Bi3SbTe6 in R-3m, interstitial copper (Cu_{i}), ordered alloy, chemical potentials referenced to the elemental phases by rev-vdW-DF2 with HSE06 band edges (remark: a lower state may be missing; not checked against measurements) → formation energy with Fermi level in mid gap 0.52 eV, most stable charge with Fermi level in mid gap 1 e
wurtzite Al0.75Sc0.25N with O on 6.25% of the anion sites and compensating vacancies on 2.08% of the cation sites, (0001) film at -3% biaxial strain, one quasi-random Al35Sc12N45O3 cell, uniform polarization reversal through the layered hexagonal structure by r2SCAN+rVV10 (remark: not checked against measurements) → switching barrier 508.6 meV per formula unit, energy of the reversed state relative to the start, with the dopants left in place 11.2 meV per formula unit
non-crystalline In–Ga–Zn oxide with [In]:[Ga]:[Zn] = 2:3:1, O atom (bonded to 1 In, 2 Ga and 1 Zn; 2.41 Å from the defect) at an O vacancy holding two H (charge 0; as two H on metals; the missing O was bonded to 1 In and 2 Ga; nearest metals Ga at 1.8 Å, In at 2.2 Å, Ga at 2.4 Å, Ga at 3.4 Å and Ga at 3.8 Å) by DFT (r2SCAN) (remark: such values missed their lab check; a learned potential made the glass) → quadrupole coupling C_Q of ¹⁷O -1.88 MHz, field-gradient asymmetry η 0.62
Ni2Al3 in P-3m1, dissolved Nb, rich limits set by the pure elements or spontaneous vacancies, ignoring other compounds by RPBE on r2SCAN geometries (remark: the same calculation in r2SCAN missed its lab check; may not be converged with the cell's size; this route is in doubt) → equilibrium activation energy of diffusion by Ni vacancies, from its most stable site (Ni-rich) 5.67 eV, equilibrium activation energy of diffusion by Ni vacancies, from its most stable site (Al-rich) 1.70 eV
Ru(0001) (clean), band of the C-H stretch of CH3 bonded to N (the higher in wavenumber of 2 such; 2 modes per cell) at the reacting site before the step NMe2* → NMe* + CH3* (earlier: NMe2 is adsorbed alone), 1.0 nm² supercell by DFT-PBEsol → mean length of the stretching bonds 1.109 Å
free-standing TiO2 in the rutile structure (P42/mnm, (110) slab, thickness = 6 cation layers), 2×1 in-plane supercell, bare slab, 1 Mg replacing Ti plus 1 O vacancy in a 38 Å² cell, dopants in the topmost cation layer by r2SCAN on r2SCAN+rVV10 geometries (remark: not checked against measurements) → solution energy (taking up rock-salt MgO and giving off rutile TiO2) 1.120 eV per Mg, change on doping in the vacuum-level step (face near the dopants minus far face) -0.57 eV
shorted capacitor of polar (Pca21) Hf0.5Zr0.5O2 (001) on Ti-ended TiN(111) and under W(110), 8 cation planes thick, ordered alloy, rock-salt TiN and bcc W strained to fit the film, abrupt single-domain model, polarization counted from cubic fluorite, polarized away from the top interface by LDA on r2SCAN+rVV10 geometries (remark: the same calculation in HSE06 missed its lab check; the film became distorted at an interface) → electron barrier (interface that the polarization points toward) 0.29 eV
La impurity replacing Hf at the 180° DW on (010) in the polar o-phase (Pca2_1) of HfO2, tetragonal-preserving, in-register wall, -2% biaxial strain normal to the polar direction, q=-1, defect at (0, 0, 0) in non-polar parent coordinates, wall area per defect 52 Å², wall migration with each O confined to its cation tetrahedron by PBEsol on r2SCAN+rVV10 geometries (remark: not checked against measurements; the wall slides freely from some places; uncorrected for its images' field, which can attract the wall) → barrier for the wall to step through the defect (easier direction) 0.005 eV, barrier for the wall to step through the defect (harder direction) 0.700 eV, highest overall climb for the wall to pass the defect (easier direction) 0.507 eV, highest overall climb for the wall to pass the defect (harder direction) 0.867 eV
amorphous indium gallium oxide with an atomic In:Ga ratio of 2:1, O atom (neighbours Ga at 1.85 Å (which has 4 O), In at 2.07 Å (6 O), In at 2.18 Å (6 O), In at 2.39 Å (6 O)), defect-free quenched configuration #7, spectral broadening 1 eV, measured ZnO peak used as the energy calibration standard by r2SCAN with a full core hole (remark: not checked against measurements; a learned potential made the glass) → peak cross-section of the O K-edge absorption (1st of 3 peaks) 0.92 Mb, peak cross-section of the O K-edge absorption (2nd of 3 peaks) 0.91 Mb, peak cross-section of the O K-edge absorption (3rd of 3 peaks) 0.32 Mb
Mn occupying Co sites at the coincidence-lattice interface of B20-structured CoSi(001) against Ti-terminated TiN(111), 1.15 nm² of interface per solute atom, surface cell ratio 6:15, relative rotation 0°, residual TiN strain 1.5% / -2.4% by DFT-PBEsol (remark: not checked against measurements; an idealized interface, with no sites tried inside the TiN; the interface was relaxed in a higher electronic state) → segregation energy from a substitutional site in bulk CoSi (negative if bound) (most stable site) -0.20 eV
non-crystalline In–Ga–Zn oxide with [In]:[Ga]:[Zn] = 4:1:1, In atom (bonded to 5 O; 3.81 Å from the defect) at interstitial H (charge -1; as a hydroxyl; nearest metals In at 2.6 Å, In at 2.6 Å, In at 2.7 Å, Ga at 3.1 Å and In at 3.1 Å) by HSE06 on r2SCAN geometries (remark: such values missed their lab check, which had only other elements; a learned potential made the glass; metals trap two of the electrons, and in HSE06 such forms are almost never as stable as charge +1; includes a lasting rearrangement of the glass) → quadrupole coupling C_Q of ¹¹⁵In 305 MHz
monoclinic HfO2 in P2_1/c, osmium substituting for hafnium (Os_{Hf}), charge -2, atom: O with 3 Hf at 2.12 to 2.23 Å and 1 Os at 2.33 Å, 2.3 Å from the defect by PBEsol ΔSCF on r2SCAN geometries (remark: such values missed their lab check) → core-level O 1s binding-energy shift (relative to the same site in the perfect crystal) -0.75 eV, core-level O 1s binding-energy shift (relative to the mean over O's sites in the perfect crystal) -0.51 eV